Crystal  Case  Theory  Remark  Result
gas-phase reaction GaH2(OEt) → GaH + EtOH  -  ωB97M(2)//PBE0-D3(BJ)  not checked against measurements  single-step barrier height in enthalpy at 298 K 239.4 kJ/mol
the gas-phase reaction Hf(CH3)2Cp2 + HOSiH2OSiH2OH → Hf(OSiH2OSiH2OH)(CH3)Cp2 + CH4  path: proton relay through the neighboring OH; second reactant: a molecular model of a pair of neighbouring silanols; surface modeled: silica  r2SCAN-D4//ωB97X-D3(BJ)  not checked against measurements; the direct proton transfer may be lower  enthalpy barrier at 298 K with respect to the free reactants on the singlet potential energy surface -0.6 kJ/mol
gas-phase abstraction Ir(EtCp)(chd) + H → Ir(cyclo[C(CH2CH2)CHCHCHCH])(chd) + H2  chd: 1,3-cyclohexadiene  PBE0-D3(BJ)//ωB97X-D3(BJ)  the same calculation in ωB97M-V missed its lab check on activation energies  enthalpic barrier at 298 K from infinitely separated reactants along the doublet reaction path 26.1 kJ/mol
gas-phase reaction HfCpCl3 + cyclo[NHSiH2NHSiH2] → Hf(cyclo[NSiH2NHSiH2])CpCl2 + HCl  second reactant: a molecular model of a silazane ring of two Si; surface modeled: silicon nitride  PBE0-D3(BJ)//ωB97X-D3(BJ)  not checked against measurements; the saddle lies below the separated products; a structure keeps a stray imaginary mode; a lower saddle may exist  enthalpy barrier at 298 K with respect to the free reactants on the singlet potential energy surface 39.7 kJ/mol
gas-phase reaction GaH2(NMe2) → GaH3 + MeN=CH2  -  ωB97M(2)//PBE0-D3(BJ)  not checked against measurements  single-step barrier height in enthalpy at 298 K 165.6 kJ/mol
gas-phase proton-transfer reaction TaBr$_{5}$ + CH$_{3}$OH → Ta(CH$_{3}$O)Br$_{4}$ + HBr  -  PBE0-D3(BJ)//ωB97X-D3(BJ)  the same calculation in ωB97M-V missed its lab check on activation energies  enthalpy barrier at 298 K with respect to the free reactants on the singlet potential energy surface -10.1 kJ/mol
gas-phase reaction MoO2HI → MoO2 + HI  -  ωB97M(2)//PBE0-D3(BJ)  not checked against measurements; the saddle lies below the separated products; the products need a change of spin  single-step barrier height in enthalpy at 298 K 269.6 kJ/mol
the gas-phase reaction Si(NEt2)4 + HF → SiF(NEt2)3 + HNEt2  -  ωB97M-V//PBE0-D3(BJ)  not checked against measurements; the barrier from the reactants' complex may be much higher  ΔH^‡ at 298 K for one step, referenced to isolated reactants 41.8 kJ/mol; one-step free-energy barrier at T = 298 K and p = 1 bar, measured from the isolated reactants 86 kJ/mol; one-step free-energy barrier at T = 500 K and p = 1 bar, measured from the isolated reactants 117 kJ/mol; one-step free-energy barrier at T = 700 K and p = 1 bar, measured from the isolated reactants 149 kJ/mol
the gas-phase protolysis Ga(CH3)3 + HCl → Ga(CH3)2Cl + CH4  -  PW6B95-D3(BJ)//ωB97X-D3(BJ)  the same calculation in ωB97M-V missed its lab check on activation energies  enthalpy barrier at 298 K with respect to the free reactants on the singlet potential energy surface 13.7 kJ/mol
the gas-phase reaction SiMe3(NEtMe) → SiMe3(NHMe) + C2H4  -  r2SCAN-D4//PBE0-D3(BJ)  not checked against measurements  single-step barrier height in enthalpy at 298 K 263.9 kJ/mol
gas-phase reaction SiMe3Et → SiHMe3 + C2H4  -  r2SCAN-D4//PBE0-D3(BJ)  not checked against measurements  single-step barrier height in enthalpy at 298 K 360.6 kJ/mol
gas-phase reaction P(NEtMe)3 + H2O → P(NEtMe)2(OH) + HNEtMe  -  ωB97M(2)//PBE0-D3(BJ)  not checked against measurements; the barrier from the reactants' complex may be much higher  ΔH^‡ at 298 K for one step, referenced to isolated reactants 126.6 kJ/mol
the gas-phase reaction VCp2 + NH3 → VCp(NH2) + CpH  -  ωB97M(2)//PBE0-D3(BJ)  not checked against measurements; the saddle lies below the separated products; the barrier from the reactants' complex may be much higher  ΔH^‡ at 298 K for one step, referenced to isolated reactants 170.2 kJ/mol
the gas-phase protolysis IrF6 + (CH3)3CNH2 → Ir((CH3)3CNH)F5 + HF  -  r2SCAN-D4//ωB97X-D3(BJ)  the same calculation in ωB97M-V missed its lab check on activation energies; strong spin-orbit coupling is left out  ΔH‡(298 K) from separated reactants on the quartet surface 81.8 kJ/mol
gas-phase reaction GaMe2(tBu) → GaHMe2 + Me2C=CH2  -  ωB97M(2)//PBE0-D3(BJ)  the same calculation in ωB97M-V missed its lab check  single-step barrier height in enthalpy at 298 K 150.7 kJ/mol
the gas-phase abstraction CuCl + SiCl3 → Cu + SiCl4  -  ωB97M-V//ωB97X-D3(BJ)  this method missed its lab check on activation energies  enthalpic barrier at 298 K from infinitely separated reactants along the doublet reaction path -60.0 kJ/mol
the gas-phase reaction MoOBr3 + H2 → Mo(O)HBr2 + HBr  -  ωB97M(2)//PBE0-D3(BJ)  not checked against measurements  ΔH^‡ at 298 K for one step, referenced to isolated reactants 110.1 kJ/mol
the gas-phase reaction BH2(iPr) → BH3 + propene  -  r2SCAN-D4//PBE0-D3(BJ)  the same calculation in ωB97M-V missed its lab check; the saddle lies below the separated products  single-step barrier height in enthalpy at 298 K 59.1 kJ/mol
gas-phase formation of SiCl(CH$_{3}$)$_{3}$ and SiH$_{3}$Cl from SiH(CH$_{3}$)$_{3}$ and SiH$_{2}$Cl$_{2}$ via ligand exchange  -  PBE0-D3(BJ)//ωB97X-D3(BJ)  not checked against measurements  enthalpy barrier at 298 K with respect to the free reactants on the singlet potential energy surface 130.5 kJ/mol
gas-phase reaction Ti(NMe2)3(OiPr) → Ti(NMe2)3(OH) + propene  -  PBE0-D3(BJ)  not checked against measurements  single-step barrier height in enthalpy at 298 K 258.6 kJ/mol; ΔS‡ (298 K, 1 bar), one step 2 J/(mol K)
gas-phase reaction SiH3(NHiPr) → SiH4 + HN=CMe2  -  r2SCAN-D4//PBE0-D3(BJ)  not checked against measurements  single-step barrier height in enthalpy at 298 K 279.9 kJ/mol
the gas-phase reaction Ta(NtBu)(OiPr)3 → Ta(NtBu)H(OiPr)2 + Me2CO  -  r2SCAN-D4//PBE0-D3(BJ)  not checked against measurements; the saddle lies below the separated products  single-step barrier height in enthalpy at 298 K 183.7 kJ/mol
gas-phase reaction Ga(OtBu)3 + H2O → Ga(OH)(OtBu)2 + tBuOH  -  r2SCAN-D4//PBE0-D3(BJ)  not checked against measurements; the saddle lies below the separated products; the reactants first form a complex; the barrier from the reactants' complex may be much higher  ΔH^‡ at 298 K for one step, referenced to isolated reactants -45.4 kJ/mol
gas-phase reaction Co(MeCp)2 + HF → Co(MeCp)F + MeCpH  -  r2SCAN-D4//PBE0-D3(BJ)  not checked against measurements; the saddle lies below the separated products; a ground state's spin is unsure; the products need a change of spin; the barrier from the reactants' complex may be much higher  ΔH^‡ at 298 K for one step, referenced to isolated reactants 67.2 kJ/mol
gas-phase reaction CoCp(CO) + cyclo[NHSiH2NHSiH2] → CoH(cyclo[NSiH2NHSiH2])Cp(CO)  second reactant: a molecular model of a silazane ring of two Si; surface modeled: silicon nitride  ωB97M-V//ωB97X-D3(BJ)  not checked against measurements; a structure keeps a stray imaginary mode  activation enthalpy at 298 K relative to the separated reactants on the triplet surface 122.1 kJ/mol
gas-phase proton-transfer reaction SiH$_{2}$I$_{2}$ + N$_{2}$H$_{4}$ → SiHI$_{2}$NHNH$_{2}$ + H$_{2}$  -  PBE0-D3(BJ)//ωB97X-D3(BJ)  the same calculation in ωB97M-V missed its lab check on activation energies  enthalpy barrier at 298 K with respect to the free reactants on the singlet potential energy surface 109.4 kJ/mol
gas-phase reaction Si(NMe2)4 + NH3 → Si(NH2)(NMe2)3 + HNMe2  -  r2SCAN-D4//PBE0-D3(BJ)  not checked against measurements; the barrier from the reactants' complex may be much higher  ΔH^‡ at 298 K for one step, referenced to isolated reactants 139.3 kJ/mol
gas-phase ligand exchange Ir(acac)(CO)2 + Al(C2H5)3 → Ir(C2H5)(CO)2 + Al(C2H5)2(acac)  acac: acetylacetonate  r2SCAN-D4//ωB97X-D3(BJ)  not checked against measurements  enthalpy barrier at 298 K with respect to the free reactants on the singlet potential energy surface -14.1 kJ/mol
gas-phase reaction SbH2(OtBu) → SbH + tBuOH  -  ωB97M-V//PBE0-D3(BJ)  not checked against measurements; the products need a change of spin  single-step barrier height in enthalpy at 298 K 193.4 kJ/mol; Gibbs free energy of activation at 298 K and 1 bar (one step) 193 kJ/mol; Gibbs free energy of activation at 500 K and 1 bar (one step) 193 kJ/mol; Gibbs free energy of activation at 700 K and 1 bar (one step) 193 kJ/mol
gas-phase reaction SnMe(NMe2)3 + H2O → SnMe(NMe2)2(OH) + HNMe2  -  ωB97M(2)//PBE0-D3(BJ)  not checked against measurements; the barrier from the reactants' complex may be much higher  ΔH^‡ at 298 K for one step, referenced to isolated reactants 1.9 kJ/mol
gas-phase reaction GeH3(NEtMe) → GeH2 + HNEtMe  -  ωB97M-V//PBE0-D3(BJ)  not checked against measurements  single-step barrier height in enthalpy at 298 K 215.5 kJ/mol; Gibbs free energy of activation at 298 K and 1 bar (one step) 216 kJ/mol; Gibbs free energy of activation at 500 K and 1 bar (one step) 216 kJ/mol; Gibbs free energy of activation at 700 K and 1 bar (one step) 216 kJ/mol
gas-phase reaction La(vinyl)3 → LaH(vinyl)2 + C2H2  -  ωB97M-V//PBE0-D3(BJ)  not checked against measurements; the saddle lies below the separated products  single-step barrier height in enthalpy at 298 K 152.4 kJ/mol; Gibbs free energy of activation at 298 K and 1 bar (one step) 153 kJ/mol; Gibbs free energy of activation at 500 K and 1 bar (one step) 153 kJ/mol; Gibbs free energy of activation at 700 K and 1 bar (one step) 153 kJ/mol